First-principles data

* CdNa2Te2 [Cmc21, orthorhombic]: DFT-HSE06 calculated band-gap energy 1.97 eV
* copper vanadium telluride [P-43m, cubic]: r²SCANh calculated band-gap energy 1.25 eV